Computed values

Experimentally, NiB (CrB type, Cmcm) has a density of 7.13 g/cm³. At the GGA-PBEsol level, NiB [P63/mmc, #194] shows a density of 7.09 g cm⁻³, an energy above the lowest-energy combination of other phases of 282 meV/atom and a density of states at the Fermi level of 0.41 per eV per atom.
At the r²SCAN level, Gd4Cr4SiO20 [C2/m, #12] shows a bulk elastic modulus of 92 GPa.
According to r²SCAN, the (0 1 0) surface plane of CdNiGe2O6 [C2/c, #15] has an ionization potential of 6.4 eV.
At the r²SCAN level, Ti4Al3Si [I4/mmm, #139] shows a mean E_vac for a set of vacancies of 1.80 eV.
According to r²SCAN, ScHfAl [Cmmm, #65] has a shear modulus G of 41 GPa and a modulus of elasticity of 106 GPa.
At the r²SCAN level, InGa5(OH)6F12 [P-3, #147] shows a density of 4.28 g cm⁻³, an energy above the lowest-energy combination of other phases of 34 meV/atom and a cohesion energy of 4.13 eV/atom.
At the r²SCAN level, the (10-12) surface of Ta2WC3 [P63mc] shows a surface energy of 2.9 J/m2.
At the HSE level, Pb5O6 [R3c, #161] shows a calculated E_g of 2.7 eV.
According to r²SCAN, Cu27Pb2Sn24Sb4 [C2/m, #12] has a volume of 19 A^3/atom.
According to r2SCAN+U, Ca2MgCrO6 [P21/c] has a shear modulus G of 84 GPa and a modulus of elasticity of 214 GPa.
According to r²SCAN, LiMnTa2O6 [R3, #146] has a heat of formation of -2.7 eV/atom.
According to r2SCAN+rVV10, NaInI3 [R-3, #148] has a calculated E_g of 2.3 eV.